First-principles data

r2SCAN+rVV10 gives CmHBr2 [P63/mmc] a band centre from the valence band top (filled shells, Br 4p) of -2.25 eV.